DFT results

r2SCAN meta-GGA predicts that KBa2CrNbReO9 in P63mc (remark: the magnetic order is undecided) has a magnetic moment per atom of 0.07 μB/atom.

r²SCAN+rVV10 predicts that Na3MgBiSe in Cc has a magnetic moment per atom of 0.00 μB/atom.

HSE06 hybrid DFT gives K3As4OBr2Cl4F7 in P1 a magnetic moment per atom of 0.00 μB/atom.

r2SCAN meta-GGA predicts that Tm2SnS5 in Imm2 (remark: 4f moments left out) has a magnetic moment per atom of 0.00 μB/atom.

r2SCAN meta-GGA predicts that Re3Ru2OsB9 in P63mc has a magnetic moment per atom of 0.00 μB/atom.

r2SCAN meta-GGA gives ScPt2Pb in P63/mmc a magnetic moment per atom of 0.00 μB/atom.

r²SCAN+rVV10 predicts that HgCdSnS4 in I-4 has a magnetic moment per atom of 0.00 μB/atom.

r²SCAN+rVV10 gives InO(NO3) in P-1 a magnetic moment per atom of 0.00 μB/atom.

r2SCAN meta-GGA gives Ti2MoC2N in P63/mmc a magnetic moment per atom of 0.00 μB/atom.

r2SCAN meta-GGA predicts that Sn8Ge in P1 has a magnetic moment per atom of 0.00 μB/atom.

r2SCAN meta-GGA gives Ba2Mg3SnSb3 in P-3m1 a magnetic moment per atom of 0.00 μB/atom.

r²SCANh predicts that V2O5 in P21/c has a magnetic moment per atom of 0.00 μB/atom.